Simulation summary

gadolinium indium nitride (Gd3InN) in Pm-3m by r2SCAN (remark: metallic, and in good metals electrons carry most of the heat) -> B/G 1.44, speed of longitudinal sound waves 4.40 km s⁻¹, transverse acoustic velocity 2.64 km s⁻¹, average acoustic velocity 2.92 km s⁻¹, TD 305 K, minimum lattice contribution to the thermal conductivity 0.66 W/(m·K)